Calculated properties

[HSE06 on r2SCAN geometries] amorphous Ga-Zn mixed oxide with a molar Ga-to-Zn ratio of 2:1, O atom (bonded to 2 Ga and 1 Zn at 1.81 to 1.95 Å) (the higher in coupling of 2 such), melt-quench model no. 7, without defects (remark: such values missed their lab check; a learned potential made the glass): nuclear quadrupole coupling constant C_Q of ¹⁷O = 5.71 MHz
[LAK on r2SCAN geometries] amorphous In-Zn mixed oxide with a molar In-to-Zn ratio of 5:1, O atom (bonded to 4 In; 2.76 Å from the defect) at interstitial H (charge -1; as H on metal; nearest metals Zn at 1.7 Å, In at 1.9 Å, In at 2.3 Å, In at 3.1 Å and In at 3.4 Å) (remark: such values missed their lab check; a learned potential made the glass; usually not the lowest form at this charge): nuclear quadrupole coupling constant C_Q of ¹⁷O = -0.97 MHz
[r2SCAN] amorphous Ga-Zn mixed oxide with a molar Ga-to-Zn ratio of 5:1, O atom (bonded to 3 Ga at 1.85 to 2.00 Å), melt-quench model no. 4, without defects (remark: such values missed their lab check; a learned potential made the glass): nuclear quadrupole coupling constant C_Q of ¹⁷O = 4.22 MHz, electric-field-gradient (EFG) asymmetry η = 0.65
[HSE06 on r2SCAN geometries] a-In–Ga–Zn–O with cation ratio In:Ga:Zn = 1:4:1, O atom (neighbours Ga at 1.86 Å (which has 4 O), Ga at 1.94 Å (4 O), Zn at 2.07 Å (5 O), In at 2.35 Å (6 O); 3.4 Å from the defect) at an O vacancy holding one H (charge -1; as H on metal; the missing O was bonded to 1 In and 2 Ga; nearest metals In at 1.8 Å, Ga at 1.8 Å, Ga at 2.4 Å, Ga at 3.2 Å and Ga at 3.3 Å) (remark: such values missed their lab check; a learned potential made the glass; metals trap two of the electrons, and in HSE06 such forms are almost never as stable as charge +1): nuclear quadrupole coupling constant C_Q of ¹⁷O = 2.96 MHz, electric-field-gradient (EFG) asymmetry η = 0.45